Calculated properties

According to WC, Tl₂SnI₆ (Fm-3m, cubic) (remark: doubtful: it includes the strain energy of another functional's geometry) has a formation energy per atom of -0.58 eV per atom.
At the PET-OMat-S (machine-learned potential) level, PbSi4C7 (Amm2) (remark: doubtful: it includes the strain energy of another functional's geometry) shows a formation energy per atom of 1.08 eV per atom.